Simulation summary

Within hybrid DFT (HSE06), Sr2PdPt3Sb4 in P-4m2 is found to have a calculated VBM–CBM gap of 0.00 eV.

Within hybrid DFT (HSE06), orthorhombic NaNbON in Pbcm is found to have a calculated VBM–CBM gap of 0.00 eV.

Within DFT (r2SCAN), cubic PtZn₄ intermetallic in Im3̄m is found to have a calculated VBM–CBM gap of 0.00 eV.

Within hybrid DFT (HSE06), monoclinic AgBr₂Cl in Cm is found to have a calculated VBM–CBM gap of 1.71 eV.

monoclinic Tl₂MoBr₄Cl₂ in C2/m was studied in hybrid DFT (HSE06), where its calculated VBM–CBM gap equals 1.00 eV.

triclinic thallium mercury uranium iodide Tl₂HgUI₆ in P1 was studied in hybrid DFT (HSE06), where its calculated VBM–CBM gap equals 2.30 eV.

Within r²SCAN+rVV10, Cs4Ce3ThTe8 in R-3m is found to have a calculated VBM–CBM gap of 0.00 eV.

Within hybrid DFT (HSE06), tetragonal MnC₄N₆ in P4₂/mnm is found to have a calculated VBM–CBM gap of 4.96 eV.